Computed values

According to DFT (r2SCAN), ScAg$_2$ [I4/mmm] (in the ScCu$_2$ lattice) has a density of states within about 0.2 eV of the Fermi level of 0.299 states/eV per atom and a mean Fermi velocity of 6.052 10⁵ m/s.

At the DFT-LDA level, KBaTi$_2$O$_6$ [P4/mmm] (+0.8% equibiaxial strain in (001)) shows a density of states within about 0.2 eV of the Fermi level of 0.492 states/eV per atom, an energy relative to the unstrained cell of 1.485 meV/atom and a mean in-plane stress, positive in tension of 2.756 GPa.